First-principles data

crystal, case, functional, remark, result
interstitially incorporated O close to where the SiO2 film meets the Si(001) substrate in model 2, "5.7 Å into amorphous SiO2 from interface 2, bonded to 1 O + 1 Si at charge 0 and to 2 Si at charge -2", TASK, one site in one model; the same calculation in HSE06 missed its lab check, "effective electron correlation energy, U_eff, of the defect in charge state -1 -0.08 eV"
oxygen vacancy (V_O) close to the interface between amorphous ZrO2 and amorphous Al2O3, "a-ZrO2 side, 0.6 Å from interface 1, site with 3 Zr nearest neighbors", r2SCAN, one site in one model; not converged with the cell's size; a lower structure may be missing; the same calculation in HSE06 missed its lab check, "effective electron correlation energy, U_eff, of the defect in charge state +1 0.06 eV"
O vacancy near the interface of Hf0.5Zr0.5O2 on SiO2 on Si(001), "0.9 Å deep in amorphous SiO2, measured from interface 2, its first interface with Hf0.5Zr0.5O2, at a site with 1 Si and 1 Zr nearest neighbours", TASK, one site in one model; includes a wider rearrangement of the stack; the same calculation in HSE06 missed its lab check, "effective electron correlation energy, U_eff, of the defect in charge state +1 -2.88 eV"
interstitial O near SiO2 on polar GaN faces, "5.1 Å into the GaN from interface 2, the N face, (000-1), of GaN against SiO2, bonded to 4 Ga at charge +2, bonded to 3 Ga at charge -2", r2SCAN, one site in one model; includes a wider rearrangement of the stack; the defect moves or rebonds away from this site; the same calculation in HSE06 missed its lab check, "effective electron correlation energy, U_eff, of the defect in charge state +1 0.00 eV; effective electron correlation energy, U_eff, of the defect in charge state 0 1.64 eV"